Compound & Space group & Method & ΔE$_{f}$ [eV atom⁻¹] \\
\hline
cubic In$_{2}$PdRh & Fm$\bar{3}$m, #225 & SCAN & -0.5 \\
rhombohedral ordered Mg$_{0.4}$Hg$_{0.6}$S & R$\bar{3}$m, #166 & r2SCAN+SOC & -0.7 \\